Task: estimate the r²SCAN result for a Sb atom occupying a Ta lattice site in L12 TaCo3 (1 out of 8).
Answer: substitution energy 1.56 eV

Task: estimate the HSE06 result for the (10-10) facet of Y2PtAs2 (yttrium platinum arsenide) in P6_3mc, no. 186 (14.7 Å thick).
Answer: work function 3.35 eV